r2SCAN on HSE06 geometries run on wurtzite GaN [P6_3mc], O interstitial, charge -1, spin 1/2, about Cs symmetry (remark: this charge is never the stable one) finished: net spin on all the Ga atoms = 0.00 electrons, net spin on all the N atoms = 0.74 electrons, net spin on all the O atoms = 0.26 electrons
HSE06 run on InGaZnO4 [P2/m], S substituting for O, Ga and Zn ordered in rows, charge +1, spin 1/2, on the O site with 2 Ga and 2 Zn at a mean 2.03 Å, about Cs symmetry (remark: this charge is never the stable one) finished: net spin on all the Ga atoms = -0.01 electrons, net spin on all the In atoms = 0.00 electrons, net spin on all the O atoms = 0.40 electrons, net spin on all the S atoms = 0.57 electrons, net spin on all the Zn atoms = 0.05 electrons
PBEsol on HSE06 geometries run on β-Ga2O3, complex of Si substituting for Ga and a native O interstitial, charge 0, spin 1/2, on the Ga site with 4 O at a mean 1.84 Å, about C1 symmetry (remark: this charge is never the stable one) finished: net spin on all the Ga atoms = -0.01 electrons, net spin on all the O atoms = 1.01 electrons, net spin on all the Si atoms = -0.01 electrons
r2SCAN on HSE06 geometries run on zinc blende GaP, P-site vacancy, charge 0, spin 1/2, about Cs symmetry (remark: this charge is never the stable one) finished: net spin on all the Ga atoms = 0.63 electrons, net spin on all the P atoms = 0.37 electrons